- slab model of the tetragonal Hf<sub>0.5</sub>Zr<sub>0.5</sub>O<sub>2</sub> (110) surface (P42/nmc, free-standing, 6 cation layers), indices based on a 3.6 × 3.6 × 5.2 Å unit cell, layered Hf/Zr ordering, 1 adsorbed HCl per face, 26 Å² surface cell: PBEsol on r²SCAN+rVV10 geometries (remark: not checked against measurements; the bare film is only metastable; it may have no barrier to the lower form; only metastable) average adsorption energy E<sub>ads</sub> per HCl molecule, referenced to the clean slab (negative if favourable) -1.741 eV
- substrate-free ZrO<sub>2</sub> film with a thickness of 8 cation layers, cut parallel to the (011) plane of the polar Pca21 crystal, [001] polar axis, added O coverage of 3 per 38 Å² on each face, bound as peroxide: r²SCAN on r²SCAN+rVV10 geometries (remark: not checked against measurements; includes the effect of the field from its faces' net charge; the bare film is only metastable) reaction energy per O added to the bare film as a peroxide from O<sub>2</sub> (negative if favourable) 0.450 eV